{"formula": "amorphous SiO2 with 4.1 OH/nm²", "case": "bis(cyclopentadienyl)ruthenium adsorbed on a full inhibitor layer of (dimethylamino)trimethylsilane (bound by SiMe3(NMe2) + H* → SiC3H9* + C2H7N; 2.8 per nm²), less one molecule per cell,, 1.45 nm² cell", "xc": "transition-state theory on HSE06-D3(BJ)//r2SCAN+rVV10", "remark": "not checked against measurements; one patch of a glass that a learned potential made; the slab has a lower form; with estimated vibrations", "Arrhenius Ea for molecular desorption at 250 °C [eV]": 0.67, "log10(k_des/s⁻¹) for molecular desorption at 150 °C": 8.3, "log10(k_des/s⁻¹) for molecular desorption at 250 °C": 9.9, "log10(k_des/s⁻¹) for molecular desorption at 350 °C": 10.9}
{"formula": "gas-phase reaction MoCpEt(CO)3 + NH3 → MoEt(NH2)(CO)3 + CpH", "xc": "ωB97M(2)//PBE0-D3(BJ)", "remark": "not checked against measurements", "reaction enthalpy at 298 K [kJ/mol]": 208.9}
{"formula": "freestanding (001)-oriented monoclinic HfO2 (P21/c) thin film with a thickness of 2 cation layers", "case": "with 2 × (O replaced by 2 F) on each face per 26 Å² cell", "xc": "r2SCAN+rVV10", "remark": "not checked against measurements", "surface energy σ (mean of both faces, relative to the crystal and free HF and H2O at 0 K) [J/m²]": -1.0, "formation energy relative to bulk monoclinic P21/c and gas-phase HF and H2O at 0 K [meV per cation]": -806.6, "ΔE_rxn per O exchanged for 2 F (clean-slab reference, HF consumed, H2O formed, negative if favored) [eV]": -2.653, "magnitude of the vacuum-level offset between the two faces [eV]": 0.00, "IE shift vs. bare film (from bulk Ev, avg. of both faces) [eV]": 2.23}
{"formula": "gaseous CH3CHF2", "case": "name: 1,1-difluoroethane", "xc": "ωB97X-D3(BJ)", "zero-point energy EZP [eV]": 1.658, "min. harmonic vib. freq. [1/cm]": 239, "highest harmonic vibrational frequency [1/cm]": 3172}